r2SCAN gives the Ca-In-Sn compound Ca₂In₃Sn₃ (Pmmm, #47) an energy of formation of -0.4 eV/atom.
r2SCAN gives Dy3Sc2S7 (C2/m) a resistivity at 300 K of a square wire 8 nm wide in r2SCAN, with any correction for spin-orbit coupling of 55.1 μΩ cm, a Drude lifetime of the electrons at 300 K in r2SCAN, with any correction for spin-orbit coupling of 14.9 fs, a phonon-limited resistivity at 77 K by Ziman's formula in r2SCAN, with any correction for spin-orbit coupling of 10.84 μΩ cm, a plasma energy in r2SCAN, with any correction for spin-orbit coupling of 2.05 eV, a rise of the phonon-limited resistivity with temperature at 300 K of 0.376 % per K and a ratio of the highest to the lowest resistivity by direction in r2SCAN, with any correction for spin-orbit coupling of 14.45.